DFT results

compound & space group & system & functional & remark & result \\
\hline
tetragonal Ca$_{3}$Pd$_{2}$Ag & No. 123 & (110) surface, t$_{film}$ = 5.0 Å & DFT-HSE06 & - & vacuum work function 2.57 eV \\
orthorhombic Sc$_{3}$CoCu$_{2}$ & No. 65 & - & AM05 & - & density of states within about 0.4 eV of the Fermi energy 0.716 states/eV per atom; spin polarisation near the Fermi level 0.08 %; highest spin moment of any atom 0.236 Bohr magnetons \\
rhombohedral CrTi$_{3}$TaC$_{5}$ & No. 160 & hafnium-on-titanium substitution (site 3 of 3), 1 of 12 replaced & DFT-r2SCAN & - & density of states within about 0.4 eV of the Fermi energy 0.283 states/eV per atom; spin polarisation near the Fermi level 38.22 %; total magnetic moment per cell 8.963 Bohr magnetons; highest spin moment of any atom 2.172 Bohr magnetons \\
trigonal ZnV$_{2}$O$_{4}$ & No. 156 & neutral oxygen self-interstitial, 42-atom simulation cell & DFT-PBEsol & doubtful & density of states within about 0.4 eV of the Fermi energy 0.512 states/eV per atom; spin polarisation near the Fermi level 69.61 %; total magnetic moment per cell 17.95 Bohr magnetons; highest spin moment of any atom 1.589 Bohr magnetons \\
V$_{3}$WRu$_{2}$ & - & (010)-cut slab, approximately 13 Å thick, {110} in cubic notation & HSEsol & - & density of states within about 0.2 eV of the Fermi energy 0.466 states/eV per atom \\
mitrofanovite Pt$_{3}$Te$_{4}$ & - & cadmium-on-platinum substitution (next to 3 Pt and 3 Te), 1 of 12 replaced & TM & doubtful: it includes the strain energy of another functional's geometry & energy of substitution 1.12 eV \\
tetragonal cobalt distannide (CoSn$_{2}$) & No. 140 & germanium-on-cobalt substitution, 1 of 8 replaced & DFT (LDA) & doubtful: it includes the strain energy of another functional's geometry & energy of substitution 1.69 eV \\
Ti2PdN & R-3m & (11-20) surface, 7.3 Å film & r2SCAN+D3(BJ) & - & density of states within about 0.2 eV of the Fermi energy 0.679 states/eV per atom \\